Simulation summary

r2SCAN predicts that Li4ZnTeO6 (C2) has a field gradient Vzz (Zn) of 2.30 ×10²¹ V/m², a field gradient's asymmetry (Zn) of 0.42, a quadrupole coupling size (Zn) of 6.78 MHz, a highest NQR line (Zn) of 1.97 MHz, a field gradient Vzz (Te) of -2.02 ×10²¹ V/m² and a field gradient's asymmetry (Te) of 0.01.
r2SCAN+rVV10 gives Th6As2P3S (C2/m) a field gradient Vzz (As) of -0.83 ×10²¹ V/m², a field gradient's asymmetry (As) of 0.63, a quadrupole coupling size (As) of 6.24 MHz, a highest NQR line (As) of 3.32 MHz, a field gradient Vzz (S) of 0.45 ×10²¹ V/m² and a field gradient's asymmetry (S) of 0.93.
r2SCAN gives Cr4SnGeN2 (P-6m2) a states at the Fermi level of 0.13 per eV per atom.
r2SCAN gives Zr2Ag3 (P4/nmm) a bulk modulus of 119 GPa.
r2SCAN predicts that YbFe2Ge2 (I4/mmm) has a states at the Fermi level of 0.94 per eV per atom.
r2SCAN+rVV10 gives Rb3Sr2PaS6 (C2/m) a formation energy of -2.0 eV per atom.
r2SCAN predicts that Ba2RhPtZn6 (Fm-3m) has a mean Bader charge (Ba) of 1.29 e, a mean Bader charge (Rh) of -1.12 e, a mean Bader charge (Pt) of -1.46 e and a mean Bader charge (Zn) of 0.00 e.
r2SCAN predicts that Zr4FeGa (P4/mcc) has a resistivity times mean free path along worst axis of 24.9 ×10⁻¹⁶ Ω m² and a spin polarisation of current of 3 %.
r2SCAN gives La2Pt4Al3Si (P-4m2) a states at the Fermi level of 0.54 per eV per atom.
r2SCAN+rVV10 gives CrV2Te6 (C2/m) an elastic constant (C46) of 9.7 GPa.
r2SCAN gives the 119Sn Mössbauer parameters of Ag4SnF10 (I4/m) an isomer shift against CaSnO3 or SnO2 (Sn) of -0.31 mm/s, a quadrupole splitting (Sn) of 0.01 mm/s, a field gradient Vzz (Sn) of -0.148 ×10²¹ V/m² and a field gradient's asymmetry (Sn) of 0.00.
r2SCAN predicts that SrPdRhO6 (P312) has a hole mass (in the ab plane) of 1.1 m_e.